crystal; system; functional; remark; result
sodium–chlorine neutral-atom pair in isolation; lowest-lying state found, measured from the free-atom dissociation limit; scalar-relativistic ωB97M-V; not checked against measurements; "interaction energy at a separation of 0.125 Å 9579.2 eV; interaction energy at a separation of 0.15 Å 7049.9 eV; interaction energy at a separation of 0.2 Å 4132.6 eV; interaction energy at a separation of 0.25 Å 2596.7 eV; interaction energy at a separation of 0.3 Å 1733.7 eV; interaction energy at a separation of 0.35 Å 1223.2 eV"
lithium–krypton neutral-atom pair in isolation; lowest-lying state found, measured from the free-atom dissociation limit; scalar-relativistic PBE0; not checked against measurements; "interaction energy at a separation of 1.4 Å 8.013 eV; interaction energy at a separation of 1.5 Å 5.493 eV; interaction energy at a separation of 1.6 Å 3.757 eV; interaction energy at a separation of 1.8 Å 1.765 eV; interaction energy at a separation of 2 Å 0.855 eV; interaction energy at a separation of 2.2 Å 0.445 eV"
arsenic–bromine neutral-atom pair in isolation; lowest-lying state found, measured from the free-atom dissociation limit; scalar-relativistic r2SCAN; not checked against measurements; "interaction energy at a separation of 0.25 Å 11672.5 eV; interaction energy at a separation of 0.3 Å 7523.2 eV; interaction energy at a separation of 0.35 Å 5025.0 eV; interaction energy at a separation of 0.4 Å 3514.6 eV; interaction energy at a separation of 0.45 Å 2508.6 eV; interaction energy at a separation of 0.5 Å 1832.5 eV"
vanadium–krypton neutral-atom pair in isolation; lowest-lying state found, measured from the free-atom dissociation limit; scalar-relativistic MP2; not checked against measurements; "interaction energy at a separation of 2.8 Å 0.060 eV; interaction energy at a separation of 3 Å 0.023 eV"
aluminum–chromium neutral-atom pair in isolation; lowest-lying state found, measured from the free-atom dissociation limit; scalar-relativistic ωB97M-V; not checked against measurements; "interaction energy at a separation of 1 Å 64.65 eV; interaction energy at a separation of 1.1 Å 40.68 eV; interaction energy at a separation of 1.2 Å 26.29 eV; interaction energy at a separation of 1.3 Å 17.42 eV; interaction energy at a separation of 1.4 Å 11.69 eV; interaction energy at a separation of 1.5 Å 7.963 eV"
palladium–platinum neutral-atom pair in isolation; lowest-lying state found, measured from the free-atom dissociation limit; scalar-relativistic MP2; "not checked against measurements; lacks spin-orbit coupling, which matters here"; "interaction energy at a separation of 1.8 Å 3.580 eV; interaction energy at a separation of 2 Å -0.489 eV; interaction energy at a separation of 2.2 Å -1.448 eV"
an isolated pair of neutral Li and Na atoms; lowest electronic state found, relative to the separate atoms; scalar-relativistic Hartree-Fock; not checked against measurements; "interaction energy at a separation of 1.2 Å 6.576 eV; interaction energy at a separation of 1.3 Å 5.020 eV; interaction energy at a separation of 1.4 Å 3.961 eV; interaction energy at a separation of 1.5 Å 3.191 eV; interaction energy at a separation of 1.6 Å 2.594 eV; interaction energy at a separation of 1.8 Å 1.697 eV"
neon–sulfur neutral-atom pair in isolation; lowest-lying state found, measured from the free-atom dissociation limit; scalar-relativistic PBE0; not checked against measurements; "interaction energy at a separation of 2.4 Å 0.276 eV; interaction energy at a separation of 2.6 Å 0.124 eV; interaction energy at a separation of 2.8 Å 0.052 eV"
an isolated pair of neutral O and In atoms; lowest electronic state found, relative to the separate atoms; scalar-relativistic r2SCAN; not checked against measurements; interaction energy at a separation of 1.8 Å -3.641 eV
an isolated pair of neutral Kr and I atoms; lowest electronic state found, relative to the separate atoms; scalar-relativistic PBE0; not checked against measurements; "interaction energy at a separation of 0.7 Å 964.3 eV; interaction energy at a separation of 0.8 Å 588.6 eV; interaction energy at a separation of 0.9 Å 372.0 eV; interaction energy at a separation of 1 Å 245.7 eV; interaction energy at a separation of 1.1 Å 167.9 eV; interaction energy at a separation of 1.2 Å 117.0 eV"
helium–thallium neutral-atom pair in isolation; lowest-lying state found, measured from the free-atom dissociation limit; scalar-relativistic CCSD(T); "not checked against measurements; lacks spin-orbit coupling, which matters here"; "interaction energy at a separation of 0.6 Å 163.6 eV; interaction energy at a separation of 0.7 Å 100.2 eV; interaction energy at a separation of 0.8 Å 63.86 eV; interaction energy at a separation of 0.9 Å 41.59 eV; interaction energy at a separation of 1 Å 27.44 eV; interaction energy at a separation of 1.1 Å 18.32 eV"
an isolated pair of neutral Ni and Bi atoms; lowest electronic state found, relative to the separate atoms; scalar-relativistic r2SCAN; not checked against measurements; "interaction energy at a separation of 0.8 Å 504.2 eV; interaction energy at a separation of 0.9 Å 311.4 eV"
iron–tin neutral-atom pair in isolation; lowest-lying state found, measured from the free-atom dissociation limit; scalar-relativistic ωB97M-V; not checked against measurements; "interaction energy at a separation of 0.7 Å 618.4 eV; interaction energy at a separation of 0.8 Å 379.3 eV; interaction energy at a separation of 0.9 Å 243.0 eV; interaction energy at a separation of 1 Å 158.5 eV; interaction energy at a separation of 1.1 Å 102.6 eV; interaction energy at a separation of 1.2 Å 66.63 eV"
nitrogen–aluminum neutral-atom pair in isolation; lowest-lying state found, measured from the free-atom dissociation limit; scalar-relativistic r2SCAN; not checked against measurements; "interaction energy at a separation of 0.3 Å 979.6 eV; interaction energy at a separation of 0.35 Å 679.5 eV; interaction energy at a separation of 0.4 Å 480.1 eV; interaction energy at a separation of 0.45 Å 345.8 eV; interaction energy at a separation of 0.5 Å 254.0 eV; interaction energy at a separation of 0.6 Å 145.1 eV"
an isolated pair of neutral Sc and Tl atoms; lowest electronic state found, relative to the separate atoms; scalar-relativistic r2SCAN; "not checked against measurements; lacks spin-orbit coupling, which matters here"; "interaction energy at a separation of 1.6 Å 17.62 eV; interaction energy at a separation of 1.8 Å 7.996 eV; interaction energy at a separation of 2 Å 3.196 eV; interaction energy at a separation of 2.2 Å 0.733 eV; interaction energy at a separation of 2.4 Å -0.562 eV; interaction energy at a separation of 2.6 Å -1.142 eV"
an isolated pair of neutral Mg and Ti atoms; lowest electronic state found, relative to the separate atoms; scalar-relativistic PBE0; not checked against measurements; "interaction energy at a separation of 0.45 Å 814.5 eV; interaction energy at a separation of 0.5 Å 595.5 eV; interaction energy at a separation of 0.6 Å 343.1 eV; interaction energy at a separation of 0.7 Å 216.7 eV; interaction energy at a separation of 0.8 Å 146.8 eV; interaction energy at a separation of 0.9 Å 101.5 eV"
an isolated pair of neutral He and Sr atoms; lowest electronic state found, relative to the separate atoms; scalar-relativistic ωB97M-V; not checked against measurements; "interaction energy at a separation of 3.5 Å 0.062 eV; interaction energy at a separation of 3.75 Å 0.034 eV"
chromium–lutetium neutral-atom pair in isolation; lowest-lying state found, measured from the free-atom dissociation limit; scalar-relativistic CCSD(T); not checked against measurements; "interaction energy at a separation of 0.8 Å 354.2 eV; interaction energy at a separation of 0.9 Å 203.5 eV; interaction energy at a separation of 1 Å 120.6 eV; interaction energy at a separation of 1.1 Å 73.36 eV; interaction energy at a separation of 1.2 Å 45.26 eV; interaction energy at a separation of 1.3 Å 27.66 eV"
beryllium–phosphorus neutral-atom pair in isolation; lowest-lying state found, measured from the free-atom dissociation limit; scalar-relativistic CCSD(T); not checked against measurements; "interaction energy at a separation of 0.7 Å 71.59 eV; interaction energy at a separation of 0.8 Å 47.56 eV; interaction energy at a separation of 0.9 Å 32.84 eV; interaction energy at a separation of 1 Å 22.83 eV; interaction energy at a separation of 1.1 Å 15.50 eV; interaction energy at a separation of 1.2 Å 10.10 eV"
rubidium–tin neutral-atom pair in isolation; lowest-lying state found, measured from the free-atom dissociation limit; scalar-relativistic MP2; not checked against measurements; "interaction energy at a separation of 0.4 Å 5232.2 eV; interaction energy at a separation of 0.45 Å 3695.6 eV; interaction energy at a separation of 0.5 Å 2698.4 eV; interaction energy at a separation of 0.6 Å 1553.8 eV; interaction energy at a separation of 0.7 Å 941.3 eV; interaction energy at a separation of 0.8 Å 571.9 eV"
selenium–mercury neutral-atom pair in isolation; lowest-lying state found, measured from the free-atom dissociation limit; scalar-relativistic LDA; not checked against measurements; "interaction energy at a separation of 0.8 Å 590.2 eV; interaction energy at a separation of 0.9 Å 361.4 eV; interaction energy at a separation of 1 Å 222.5 eV; interaction energy at a separation of 1.1 Å 138.2 eV; interaction energy at a separation of 1.2 Å 86.62 eV; interaction energy at a separation of 1.3 Å 54.55 eV"
an isolated pair of neutral Ag and Pt atoms; lowest electronic state found, relative to the separate atoms; scalar-relativistic Hartree-Fock; not checked against measurements; "interaction energy at a separation of 0.9 Å 449.8 eV; interaction energy at a separation of 1 Å 281.1 eV"
helium–calcium neutral-atom pair in isolation; lowest-lying state found, measured from the free-atom dissociation limit; scalar-relativistic LDA; not checked against measurements; "interaction energy at a separation of 0.25 Å 678.9 eV; interaction energy at a separation of 0.3 Å 470.4 eV; interaction energy at a separation of 0.35 Å 333.2 eV; interaction energy at a separation of 0.4 Å 240.6 eV; interaction energy at a separation of 0.45 Å 177.2 eV; interaction energy at a separation of 0.5 Å 133.3 eV"
an isolated pair of neutral Ga and Xe atoms; lowest electronic state found, relative to the separate atoms; scalar-relativistic LDA; not checked against measurements; "interaction energy at a separation of 1.3 Å 55.54 eV; interaction energy at a separation of 1.4 Å 38.36 eV; interaction energy at a separation of 1.5 Å 26.63 eV; interaction energy at a separation of 1.6 Å 18.53 eV; interaction energy at a separation of 1.8 Å 8.987 eV; interaction energy at a separation of 2 Å 4.311 eV"